Calculated properties

## Cu2BeO3 (space group I-4m2)
r2SCAN+U results
average altermagnetic (AM) splitting of opposite-spin bands: 0.367 eV